With DFT (PBEsol), we obtain for a slab cut parallel to the (11-20) plane of Mg2YAs2 (about 11 Å thick (on the ordered crystal's own axes), with Cd for the outermost Mg) a vacuum work function of 4.1 eV.
Calculations on TaMo3(100) surface (C2/m, No. 12) (4.7 Å film) with HSE06 hybrid DFT yield a vacuum work function of 3.8 eV.
Calculations on NiAgCu4Al2(11-20) surface (R3m, No. 160) (8.3 Å film) with r2SCAN+rVV10 yield a vacuum work function of 4.9 eV.
With DFT (PBEsol), we obtain for CrPt(101) surface (P4/mmm, No. 123) (13.0 Å film) (remark: not the ground state; doubtful: the cells may be in different spin or electronic states, so their differences needn't come from the stated change) a vacuum work function of 5.2 eV.
Calculations on the (110) surface of SrAgO2 (C2/m) (14.3 Å film) with r2SCAN meta-GGA yield a vacuum work function of 5.4 eV.
Calculations on MnRhNiGa(110) surface (F-43m, No. 216) (8.3 Å film) with DFT (PBEsol) yield a vacuum work function of 4.8 eV.
With DFT (PBEsol), we obtain for the (001) surface of WPd4 (I4/m) (7.6 Å film) a vacuum work function of 5.0 eV.
With r2SCAN meta-GGA, we obtain for the (110) surface of TiMnRuAl (F-43m) (8.4 Å film) (remark: doubtful) a vacuum work function of 4.6 eV.